DFT results

Mg3Hf3NiPd5 (Cmm2) (at 16 GPa) was studied in rev-vdW-DF2, where its density of states within about 0.4 eV of the Fermi level equals 0.632 states/eV per atom.